{"formula": "TiSi2 (titanium silicide)", "sg": "#70", "case": "freestanding (111) thin film (t = 1.24 nm), shortest axis a, longest axis c, slab of 20 atomic planes terminated by Si on both sides, cut 0.28 Å above the next Si plane, top face carrying an ordered Cl layer at 4.4 atoms nm⁻², at 300 K with current in the [10-1] direction", "xc": "DFT (r2SCAN)", "remark": "not checked against measurements", "ballistic conductance normalised to width [G₀/nm]": 5.89, "ballistic conductance normalised to cross-sectional area [×10¹⁵ S/m²]": 0.368, "per-area ballistic conductance ratio (G/A)/(G/A)_bulk": 0.632, "electrical conductivity normalized to the bulk value for the same constant relaxation time": 0.310}
{"formula": "Pt", "sg": "#225", "case": "freestanding (111) thin film (t = 0.68 nm), thickness: 3 atomic layers, top-side adsorbate: ordered Cl at 7.5 atoms/nm², temperature: 300 K, transport direction: [1-21]", "xc": "RPBE on rescaled PBEsol geometries", "remark": "not checked against measurements; the adsorbed atoms are so close that they probably repel and overlap", "ballistic conductance normalised to width [G₀/nm]": 13.9, "ballistic conductance normalised to cross-sectional area [×10¹⁵ S/m²]": 1.56, "per-area ballistic conductance ratio (G/A)/(G/A)_bulk": 0.765, "electrical conductivity normalized to the bulk value for the same constant relaxation time": 0.621, "ballistic conductance relative to the clean film along the same crystal direction": 0.910}
{"formula": "NiSi (nickel silicide)", "sg": "#62", "case": "freestanding (100) thin film (t = 1.28 nm), 20 atomic planes, both sides ending in Si 0.87 Å above the adjacent Ni plane as cut, ordered F overlayer adsorbed on the upper side at 5.4 atoms nm⁻², current in the [010] direction at 300 K", "xc": "RPBE on rescaled r2SCAN geometries", "remark": "not checked against measurements", "ballistic conductance normalised to width [G₀/nm]": 8.71, "ballistic conductance normalised to cross-sectional area [×10¹⁵ S/m²]": 0.519, "per-area ballistic conductance ratio (G/A)/(G/A)_bulk": 0.922, "electrical conductivity normalized to the bulk value for the same constant relaxation time": 0.553, "ballistic conductance relative to the clean film along the same crystal direction": 1.01}
{"formula": "HfN", "sg": "Fm-3m", "case": "free-standing 0.9 nm thick (100) film, 4 atomic layers, 300 K, current along [011]", "xc": "PBEsol on rescaled r2SCAN geometries", "remark": "not checked against measurements", "ballistic electrical conductance per unit width with a rigid -0.2 eV shift of the Fermi level [G₀/nm]": 11.0, "ballistic electrical conductance per unit width with a rigid -0.1 eV shift of the Fermi level [G₀/nm]": 12.2, "ballistic electrical conductance per unit width with a rigid +0.1 eV shift of the Fermi level [G₀/nm]": 13.5, "ballistic electrical conductance per unit width with a rigid +0.2 eV shift of the Fermi level [G₀/nm]": 14.4}
{"formula": "Au-Al compound AuAl2", "sg": "#225", "case": "freestanding (111) thin film (t = 1.73 nm), 15 atomic layers thick, terminated on each side by Al 0.87 Å above the next Au plane before relaxation, current in the [10-1] direction at 300 K", "xc": "PBEsol + non-self-consistent spin-orbit coupling on rescaled r2SCAN geometries", "remark": "not checked against measurements", "ballistic electrical conductance per unit width with a rigid -0.2 eV shift of the Fermi level [G₀/nm]": 12.5, "ballistic electrical conductance per unit width with a rigid -0.1 eV shift of the Fermi level [G₀/nm]": 13.0, "ballistic electrical conductance per unit width with a rigid +0.1 eV shift of the Fermi level [G₀/nm]": 11.7, "ballistic electrical conductance per unit width with a rigid +0.2 eV shift of the Fermi level [G₀/nm]": 11.6}
{"formula": "Sc-Al compound ScAl", "sg": "#221", "case": "freestanding (100) thin film (t = 0.84 nm), thickness 5 atomic layers, two Al-terminated surfaces, T = 300 K, I ∥ [010]", "xc": "DFT (r2SCAN)", "remark": "not checked against measurements", "ballistic conductance normalised to width [G₀/nm]": 4.74, "ballistic conductance normalised to cross-sectional area [×10¹⁵ S/m²]": 0.435, "per-area ballistic conductance ratio (G/A)/(G/A)_bulk": 1.15, "electrical conductivity normalized to the bulk value for the same constant relaxation time": 1.28}
{"formula": "Cu-Al compound CuAl2", "sg": "#140", "case": "freestanding (100) thin film (t = 0.8 nm), 8-layer slab, Al-terminated on both sides, outermost Al–Al interlayer spacing 1.09 Å before relaxation, ordered Cl adlayer on the top surface at 3.5 atoms/nm², transport along [010] at 300 K", "xc": "DFT (r2SCAN)", "remark": "not checked against measurements", "ballistic conductance normalised to width [G₀/nm]": 8.16, "ballistic conductance normalised to cross-sectional area [×10¹⁵ S/m²]": 0.791, "per-area ballistic conductance ratio (G/A)/(G/A)_bulk": 0.852, "electrical conductivity normalized to the bulk value for the same constant relaxation time": 0.707, "ballistic conductance relative to the clean film along the same crystal direction": 1.06}
{"formula": "WC", "sg": "P-6m2", "case": "free-standing 1.28 nm thick (0001) film, 9 atomic layers, both faces W-terminated, with 6.8 Cl atoms/nm² adsorbed in an ordered layer on the top face, 300 K, current along [1-100]", "xc": "PBEsol on rescaled r2SCAN geometries", "remark": "not checked against measurements; the adsorbed atoms are so close that they probably repel and overlap", "ballistic conductance normalised to width [G₀/nm]": 6.30, "ballistic conductance normalised to cross-sectional area [×10¹⁵ S/m²]": 0.384, "per-area ballistic conductance ratio (G/A)/(G/A)_bulk": 1.27, "electrical conductivity normalized to the bulk value for the same constant relaxation time": 1.04, "ballistic conductance relative to the clean film along the same crystal direction": 0.902}
{"formula": "TaN (tantalum nitride)", "sg": "#225", "case": "freestanding (100) thin film (t = 1.1 nm), 5-layer slab at 300 K, current in the [001] direction", "xc": "DFT (r2SCAN)", "remark": "not checked against measurements", "ballistic conductance normalised to width [G₀/nm]": 14.5, "ballistic conductance normalised to cross-sectional area [×10¹⁵ S/m²]": 1.02, "per-area ballistic conductance ratio (G/A)/(G/A)_bulk": 0.688, "electrical conductivity normalized to the bulk value for the same constant relaxation time": 0.489}
{"formula": "Ta2N (tantalum nitride)", "sg": "#164", "case": "freestanding (10-10) thin film (t = 0.44 nm), 5-layer slab, Ta-terminated on both sides, outermost Ta–Ta interlayer spacing 0.89 Å before relaxation, transport along [1-210] at 300 K", "xc": "RPBE on rescaled r2SCAN geometries", "remark": "not checked against measurements", "ballistic electrical conductance per unit width with a rigid -0.2 eV shift of the Fermi level [G₀/nm]": 8.58, "ballistic electrical conductance per unit width with a rigid -0.1 eV shift of the Fermi level [G₀/nm]": 7.95, "ballistic electrical conductance per unit width with a rigid +0.1 eV shift of the Fermi level [G₀/nm]": 6.17, "ballistic electrical conductance per unit width with a rigid +0.2 eV shift of the Fermi level [G₀/nm]": 5.31}
{"formula": "Ta2Si (tantalum silicide)", "sg": "#140", "case": "freestanding (100) thin film (t = 1.03 nm), thickness 10 atomic layers, two Si-terminated surfaces, T = 300 K, I ∥ [010]", "xc": "RPBE on rescaled r2SCAN geometries", "remark": "not checked against measurements", "ballistic conductance normalised to width [G₀/nm]": 3.71, "ballistic conductance normalised to cross-sectional area [×10¹⁵ S/m²]": 0.277, "per-area ballistic conductance ratio (G/A)/(G/A)_bulk": 0.692, "electrical conductivity normalized to the bulk value for the same constant relaxation time": 0.572}
{"formula": "VSi2 (vanadium silicide)", "sg": "#180", "case": "freestanding (0001) thin film (t = 2.32 nm), 11-layer slab at 300 K, current in the [11-20] direction", "xc": "PBEsol on rescaled r2SCAN geometries", "remark": "not checked against measurements", "ballistic electrical conductance per unit width with a rigid -0.2 eV shift of the Fermi level [G₀/nm]": 10.1, "ballistic electrical conductance per unit width with a rigid -0.1 eV shift of the Fermi level [G₀/nm]": 9.78, "ballistic electrical conductance per unit width with a rigid +0.1 eV shift of the Fermi level [G₀/nm]": 10.3, "ballistic electrical conductance per unit width with a rigid +0.2 eV shift of the Fermi level [G₀/nm]": 8.88}